BaSnF4 (space group P4/nmm)
functional: r2SCAN+rVV10 shifted to the HSE06 gap
long-wavelength refractive index: 1.77
ε∞: 3.13
refractive index at a wavelength of 589 nm: 1.81
birefringence in the long-wavelength limit: 0.076
birefringence at a wavelength of 589 nm: 0.098
reciprocal dispersive power: 23

monoclinic Ba2Cu(BO3)2 (space group C2/m)
functional: r2SCAN shifted to the HSE06 gap
long-wavelength refractive index: 1.80
ε∞: 3.23
refractive index at a wavelength of 589 nm: 1.84
birefringence in the long-wavelength limit: 0.183
birefringence at a wavelength of 589 nm: 0.241
reciprocal dispersive power: 24

AgPuO(PO4) (space group C2/c)
functional: r2SCAN shifted to the HSE06 gap
long-wavelength refractive index: 1.91
ε∞: 3.63
refractive index at a wavelength of 589 nm: 1.98
birefringence in the long-wavelength limit: 0.311
birefringence at a wavelength of 589 nm: 0.424
lowest photon energy with direct absorption coefficient α_dir ≥ 1 μm⁻¹: 3.11 eV

cubic Na3SbO3 (space group I-43m)
functional: r2SCAN shifted to the HSE06 gap
long-wavelength refractive index: 1.84
ε∞: 3.40
refractive index at a wavelength of 589 nm: 1.92
reciprocal dispersive power: 15
lowest photon energy with direct absorption coefficient α_dir ≥ 1 μm⁻¹: 4.12 eV
calculated excess of the optical onset over the energy gap: 0.03 eV

orthorhombic Sr2YMnO5 (space group Cmc21)
functional: r2SCAN+U shifted to the HSE06 gap
long-wavelength refractive index: 1.95
ε∞: 3.79
refractive index at a wavelength of 589 nm: 2.00
birefringence in the long-wavelength limit: 0.097
birefringence at a wavelength of 589 nm: 0.100
reciprocal dispersive power: 21

tetragonal Ba2TbO3Cl (space group P4/nmm)
functional: r2SCAN shifted to the HSE06 gap
long-wavelength refractive index: 1.87
ε∞: 3.51
refractive index at a wavelength of 589 nm: 1.91
birefringence in the long-wavelength limit: 0.031
birefringence at a wavelength of 589 nm: 0.033
reciprocal dispersive power: 41

KC2O4N5·2H2O (space group P1)
functional: r2SCAN+rVV10 shifted to the HSE06 gap
long-wavelength refractive index: 1.73
ε∞: 2.99
refractive index at a wavelength of 589 nm: 1.79
birefringence in the long-wavelength limit: 0.466
birefringence at a wavelength of 589 nm: 0.561
reciprocal dispersive power: 14

rhombohedral CsAg2CeCl6 (space group R-3)
functional: r2SCAN+U shifted to the HSE06 gap
long-wavelength refractive index: 1.62
ε∞: 2.61
refractive index at a wavelength of 589 nm: 1.63
birefringence in the long-wavelength limit: 0.018
birefringence at a wavelength of 589 nm: 0.020
reciprocal dispersive power: 51

Bi3TaO7 (space group P-1)
functional: r2SCAN shifted to the HSE06 gap with spin–orbit coupling
long-wavelength refractive index: 2.39
ε∞: 5.71
refractive index at a wavelength of 589 nm: 2.51
birefringence in the long-wavelength limit: 0.032
birefringence at a wavelength of 589 nm: 0.042
reciprocal dispersive power: 16

monoclinic Cs2SiSe3 (space group C2/m)
functional: r2SCAN+rVV10 shifted to the HSE06 gap
long-wavelength refractive index: 2.02
ε∞: 4.07
refractive index at a wavelength of 589 nm: 2.10
birefringence in the long-wavelength limit: 0.124
birefringence at a wavelength of 589 nm: 0.151
reciprocal dispersive power: 17

monoclinic K2AcNpO6 (space group P21/c)
functional: r2SCAN shifted to the HSE06 gap
long-wavelength refractive index: 1.97
ε∞: 3.88
refractive index at a wavelength of 589 nm: 2.03
birefringence in the long-wavelength limit: 0.003
birefringence at a wavelength of 589 nm: 0.002
reciprocal dispersive power: 21

anti-PbCl2-type Rb2S
functional: r2SCAN+rVV10 shifted to the HSE06 gap
long-wavelength refractive index: 1.86
ε∞: 3.46
refractive index at a wavelength of 589 nm: 1.94
birefringence in the long-wavelength limit: 0.019
birefringence at a wavelength of 589 nm: 0.025
reciprocal dispersive power: 15

rhombohedral ordered Ba0.5Ca0.5S (space group R-3m)
functional: r2SCAN+rVV10 shifted to the HSE06 gap
long-wavelength refractive index: 2.14
ε∞: 4.57
refractive index at a wavelength of 589 nm: 2.23
birefringence in the long-wavelength limit: 0.013
birefringence at a wavelength of 589 nm: 0.020
reciprocal dispersive power: 16

orthorhombic HfTaN3 (space group Pnma)
functional: r2SCAN shifted to the HSE06 gap
long-wavelength refractive index: 3.57
ε∞: 12.8
refractive index at a wavelength of 589 nm: 3.78
birefringence in the long-wavelength limit: 0.208
birefringence at a wavelength of 589 nm: 0.846
lowest photon energy with direct absorption coefficient α_dir ≥ 1 μm⁻¹: 0.86 eV

trigonal KPuF6 (space group P-31c)
functional: r2SCAN shifted to the HSE06 gap
long-wavelength refractive index: 1.47
ε∞: 2.15
refractive index at a wavelength of 589 nm: 1.48
birefringence in the long-wavelength limit: 0.018
birefringence at a wavelength of 589 nm: 0.019
reciprocal dispersive power: 50

monoclinic MnSe2O5 (space group C2/c)
functional: r2SCAN+U shifted to the HSE06 gap
long-wavelength refractive index: 1.94
ε∞: 3.76
refractive index at a wavelength of 589 nm: 1.99
birefringence in the long-wavelength limit: 0.233
birefringence at a wavelength of 589 nm: 0.266
reciprocal dispersive power: 25

LuCoH3 (space group Cmcm)
functional: r2SCAN shifted to the HSE06 gap
long-wavelength refractive index: 3.73
ε∞: 13.9
refractive index at a wavelength of 589 nm: 5.06
birefringence in the long-wavelength limit: 0.609
birefringence at a wavelength of 589 nm: 2.168
lowest photon energy with direct absorption coefficient α_dir ≥ 1 μm⁻¹: 1.02 eV

monoclinic InTa(PO4)2(SO4) (space group Cc)
functional: r2SCAN shifted to the HSE06 gap
long-wavelength refractive index: 1.66
ε∞: 2.77
refractive index at a wavelength of 589 nm: 1.69
birefringence in the long-wavelength limit: 0.025
birefringence at a wavelength of 589 nm: 0.029
reciprocal dispersive power: 39

monoclinic C14H8Br2 (space group P21)
functional: r2SCAN+rVV10 shifted to the HSE06 gap
long-wavelength refractive index: 1.99
ε∞: 3.97
refractive index at a wavelength of 589 nm: 2.10
birefringence in the long-wavelength limit: 0.513
birefringence at a wavelength of 589 nm: 0.633
reciprocal dispersive power: 11

orthorhombic LiO2 (space group Pbca)
functional: r2SCAN shifted to the HSE06 gap
long-wavelength refractive index: 1.70
ε∞: 2.89
refractive index at a wavelength of 589 nm: 1.88
birefringence in the long-wavelength limit: 0.156
birefringence at a wavelength of 589 nm: 0.305
lowest photon energy with direct absorption coefficient α_dir ≥ 1 μm⁻¹: 2.31 eV

cubic Li6VO5Cl (space group F-43m)
functional: r2SCAN shifted to the HSE06 gap
long-wavelength refractive index: 1.76
ε∞: 3.11
refractive index at a wavelength of 589 nm: 1.79
reciprocal dispersive power: 35
lowest photon energy with direct absorption coefficient α_dir ≥ 1 μm⁻¹: 5.06 eV
calculated excess of the optical onset over the energy gap: 0.04 eV

monoclinic RbGa3S5 (space group P21/c)
functional: r2SCAN+rVV10 shifted to the HSE06 gap
long-wavelength refractive index: 2.15
ε∞: 4.64
refractive index at a wavelength of 589 nm: 2.23
birefringence in the long-wavelength limit: 0.030
birefringence at a wavelength of 589 nm: 0.035
reciprocal dispersive power: 20

monoclinic C21H14N2O (space group P21)
functional: r2SCAN+rVV10 shifted to the HSE06 gap
long-wavelength refractive index: 1.91
ε∞: 3.67
refractive index at a wavelength of 589 nm: 2.02
birefringence in the long-wavelength limit: 0.276
birefringence at a wavelength of 589 nm: 0.319
reciprocal dispersive power: 11

monoclinic Mg2PSe (space group Cm)
functional: r2SCAN shifted to the HSE06 gap
long-wavelength refractive index: 2.35
ε∞: 5.51
refractive index at a wavelength of 589 nm: 2.52
birefringence in the long-wavelength limit: 0.211
birefringence at a wavelength of 589 nm: 0.239
lowest photon energy with direct absorption coefficient α_dir ≥ 1 μm⁻¹: 2.55 eV